Calculated properties

Calculations on an O atom (bonded to 4 In; 2.39 Å from the defect) at an O vacancy with one H 3.2 Å away (charge -1; as H on metal; the missing O was bonded to 4 In; the metals nearest to the vacant site are In at 1.8 Å, In at 1.8 Å, In at 2.4 Å, In at 3.8 Å and In at 3.8 Å) in amorphous In-Ga oxide (In:Ga = 3:1) with DFT (r2SCAN) (remark: not checked against measurements; a learned potential made the glass; metals trap two of the electrons, and in HSE06 such forms are almost never as stable as charge +1; without the cell's charged background, about 0.2 eV higher per unit of positive charge; with the core hole its sign may differ) yield an initial-state chemical shift of the O 1s binding energy from its mean in the defect-free film of 0.11 eV and an O 1s binding energy shift in the initial-state approximation, relative to the same atom without the defect of 0.23 eV.
Calculations on an O atom (bonded to 1 Ga and 2 Zn; 3.33 Å from the defect) at an O vacancy holding one H (charge -1; as H on metal; the missing O was bonded to 2 Ga and 1 Zn; nearest metals Ga at 1.4 Å, Ga at 2.0 Å, Zn at 2.0 Å, Ga at 3.3 Å and Ga at 3.5 Å) in amorphous Ga-Zn oxide (Ga:Zn = 1:1) with DFT (r2SCAN) (remark: not checked against measurements; a learned potential made the glass; metals trap two of the electrons; includes a lasting rearrangement of the glass; without the cell's charged background, about 0.2 eV higher per unit of positive charge; with the core hole its sign may differ) yield an initial-state chemical shift of the O 1s binding energy from its mean in the defect-free film of -0.30 eV and an O 1s binding energy shift in the initial-state approximation, relative to the same atom without the defect of -0.17 eV.